Computed values

formula; symmetry; case; method; remark; electron band mass [m_0]
CsRbLi₂Br₄; Imm2, no. 44; -; TASK; doubtful; 0.45
AgBiOSe; P4/nmm; -; r²SCAN+D3(BJ)-ATM; -; 0.20
Bi₅SbTe₉; Cm, no. 8; -; r²SCAN+D3(BJ); -; 0.13
CsRb₃Pb₄Br₁₂; Im-3m, no. 229; -; HSE06 hybrid DFT; -; 0.22
Ga₂Al₃PAs₄; Imm2, no. 44; -; GGA-PBEsol; doubtful: it relaxed to a cell whose proportions differ from the given one's by over 8%; 0.13
MgCN₂; R-3m, no. 166; -; mBJ; -; 0.99
RbKNaSb; F-43m; -; GGA-PBEsol; -; 0.09
Te₂Se; P6₃mc, no. 186; atomically thin sheet, 1 layer; HISS+SOC; -; 0.14
FrRb₂Br₃; P-3m1, no. 164; -; GGA-PBEsol; -; 0.35
MgLi₂SiSe₂S₂; C2, no. 5; -; TASK; doubtful; 0.70
LaYSn₂Sb₂O₁₂; P31m, no. 157; -; mBJ; -; 0.81
Sc₂BiSbTe₆; Pm, no. 6; -; r²SCAN+rVV10; doubtful; 0.86